DFT results

## uranium diarsenide (UAs2) [Pnma, no. 62], (010) face, film thickness 3.8 Å
PBEsol results
electron affinity: 4.9 eV

## CaSn2Te3 [P-3m1], (11-20) surface, 11.1 Å film
PBEsol results
electron affinity: 3.8 eV

## Hf2CN4 [P-3m1, no. 164], (10-11) face, film thickness 8.5 Å
r2SCAN+D3(BJ)-ATM results
electron affinity: 2.6 eV

## orthorhombic silver aluminate, (100) face, film thickness 8.0 Å
HISS+SOC results
electron affinity: 3.7 eV

## ordered Sn0.25Si0.25Ge0.5 [Pmc21, no. 26], (010) face, 21.3-Å-thick slab passivated with hydrogen
PBEsol results
electron affinity: 4.0 eV

## CaZnSbH [R3m], (11-20) surface, 8.6 Å film
PBEsol+D3(BJ) results
electron affinity: 3.1 eV

## ordered Mg0.5Hg0.5O [C2/c, no. 15], (001) face, film thickness 10.7 Å
PBEsol results
electron affinity: 3.7 eV

## Pb3S2I2 [C2/m, no. 12], (001) face, film thickness 16.2 Å
PBEsol results
electron affinity: 3.9 eV

## strontium pyrotantalate (Sr2Ta2O7) [C2/m, no. 12], (110) face, film thickness 5.6 Å
r2SCAN results
electron affinity: 2.3 eV

## Al4N2PAs [P3m1, no. 156], (11-20) face, film thickness 7.0 Å
PBEsol results
electron affinity: 3.7 eV

## PbClI [P4/nmm, no. 129], (100) face, film thickness 7.1 Å
mBEEF results
electron affinity: 4.1 eV

## cesium selenide (Cs2Se), (010) surface slab, ≈10 Å thick, Cs → Rb substitution at the outermost Cs sites
HSEsol results
electron affinity: 1.0 eV

## YTaN2O [Pnma], (100) surface, 5.7 Å film
HISS+SOC results
electron affinity: 2.1 eV

## MnTa2F12 [P-1, no. 2], ultrathin sheet, 1 ML
r2SCAN+rVV10 results
electron affinity: 3.9 eV

## scandium tantalate (ScTaO4) [P2/m, no. 10], ultrathin sheet, 1 ML
r2SCAN results
electron affinity: 4.3 eV

## Pd3Zn2O8 [C2/m], (100) surface, 9.4 Å film
HISS results
electron affinity: 4.8 eV